| Formula | Space group | Case | Functional | Remark | Result |
|---|---|---|---|---|---|
| InPd6Zr | P4/mmm | - | PET-OMat-S (machine-learned potential) | - | atomic volume 16.4 Å3/atom |
| Rb3PoH | R-3m | neutral Rb_i, 35-atom simulation cell, with respect to the elemental phases | HSE06 hybrid DFT | doubtful: it includes the strain energy of another functional's geometry | formation energy 2.18 eV |
| Al3Cu7Ca2 | P2/m | - | r2SCAN meta-GGA | - | a 5.183 Å; unit-cell parameter b 4.074 Å; lattice constant c 8.929 Å |
| Zn3BeTe4 | P-43m | - | SCAN+rVV10 | - | formation energy per atom -0.43 eV atom⁻¹ |
| Mo5Sb4 | I4/m | Sn_Sb, 1 out of 12 | DFT (PBEsol) | - | ΔE_sub 0.07 eV |
| ScBiSe3 | P21/m | (100) surface, 13.0 Å film | DFT-LDA | - | computed E_g (direct) 0.971 eV |
| (010) ordered In0.5Ga0.5BAs2 surface | P1 | thickness t = 5.5 Å | SevenNet-0 (machine-learned potential) | - | surface formation energy 0.41 J m⁻² |
| (110) AuRuTa surface | I4mm | thickness t = 7.0 Å | r2SCAN meta-GGA | - | work function 4.87 eV |
| L12 TiAl3 | Pm-3m | Au substituting for Al, 1 in 24 | r2SCAN+D3(BJ)-ATM | - | ΔE_sub -0.95 eV |
| Ca2In | Pnma | (010) surface, 5.3 Å film | DFT (PBEsol) | - | work function 2.87 eV |
| (100) ZnSr2PAs surface | P21/m | thickness t = 21.1 Å | PBEsol+D3(BJ) | - | VBM depth below vacuum 2.53 eV |
| Ga2LaGe2 | P-3m1 | neutral V_Ga, 30-atom simulation cell, with respect to the elemental phases | HSE06 hybrid DFT | doubtful: it includes the strain energy of another functional's geometry | formation energy 0.72 eV |
| NiPt4Co3 | I4/mmm | - | DFT (PBEsol) | - | atomic volume 12.9 Å3/atom |
| PtRb3H5 | P4/mbm | neutral Rb_i, 36 atoms per supercell | LC-ωPBE | doubtful | net spin magnetisation per cell 0.250 Bohr magnetons; max. atomic spin moment m_s 0.032 Bohr magnetons |
| Ni8Si | I4/mmm | Zn substituting for Ni (next to 11 Ni and 1 Si), 1 in 24 | DFT (PBEsol) | - | DOS within ~0.4 eV of E_F 1.363 states/eV per atom; DOS spin polarization near E_F -18.21 %; max. atomic spin moment m_s 0.239 Bohr magnetons |
| Ba5TaN4F2 | Cm | - | r2SCAN meta-GGA | - | a 6.353 Å; unit-cell parameter b 10.40 Å; lattice constant c 7.930 Å |
| Sr2MgAl7 | P-4m2 | Si substituting for Al (site 3 of 5), 1 in 28 | r2SCAN meta-GGA | - | ΔE_sub 0.36 eV |
| Ga2Zr2Ti | P4/mbm | - | PBEsol+DMFT | - | highest long-lived on-site d-electron moment in the paramagnetic (PM) phase 0.717 Bohr magnetons; highest instantaneous on-site magnetic moment of the d electrons 1.725 Bohr magnetons; quasiparticle mass enhancement 1/Z 1.382 |
| Heusler Co2MnGe | - | - | PBEsol+DMFT | - | highest long-lived on-site d-electron moment in the paramagnetic (PM) phase 3.369 Bohr magnetons; highest instantaneous on-site magnetic moment of the d electrons 3.554 Bohr magnetons |
| Zr2Ti3Ge4 | P21/c | - | SOGGA | doubtful: it includes the strain energy of another functional's geometry | formation energy per atom -0.95 eV atom⁻¹ |
| Al4CuPdY2 | Amm2 | Zn_Al (12-fold site), 1 out of 16 | r2SCAN meta-GGA | - | ΔE_sub 0.37 eV |
| (001) In5NiPd6 surface | Immm | thickness t = 6.5 Å | HSE06 hybrid DFT | - | DOS within ~0.2 eV of E_F 0.371 states/eV per atom |
| RuIr | Cm | Pt substituting for Ru (site 5 of 5), 1 in 15 | HSEsol | - | DOS within ~0.4 eV of E_F 0.760 states/eV per atom |
| Cs2K2CdP2 | R-3m | (11-20) surface, 8.6 Å film | r2SCAN meta-GGA | - | surface formation energy 0.28 J m⁻² |
| VHf4C5 | R-3m | neutral v_C (site 2 of 3), 30-atom simulation cell, with respect to the elemental phases | DFT (PBEsol) | - | formation energy -0.25 eV |
| (100) Pd2YSi2 surface | I4/mmm | thickness t = 6.1 Å | r2SCAN meta-GGA | - | DOS within ~0.2 eV of E_F 0.615 states/eV per atom |
| Mo10Si5P | C2 | neutral V_Si (next to 8 Mo and 2 P), 32 atoms per supercell | r2SCAN meta-GGA | - | DOS within ~0.4 eV of E_F 0.642 states/eV per atom |
| Au2YMg | Fm-3m | Ni_Au, 1 out of 16 | HSE06 hybrid DFT | - | ΔE_sub 1.25 eV |
| (100) Ga3PtMg surface | I4mm | thickness t = 5.7 Å | MS-B86bl | doubtful | DOS within ~0.2 eV of E_F 0.506 states/eV per atom |
| Ti3B2 | P4/mbm | neutral V_B, 30 atoms per supercell | r2SCAN+rVV10 | - | DOS within ~0.4 eV of E_F 0.976 states/eV per atom |
| In2Pd3La | P63/mmc | Cd_In, doped with 6.25% cadmium | r2SCAN meta-GGA | - | DOS within ~0.4 eV of E_F 0.486 states/eV per atom |
| PtCoMo6 | P4/mmm | neutral C_i, 32-atom simulation cell, with respect to the elemental phases | r2SCAN meta-GGA | - | formation energy -0.67 eV |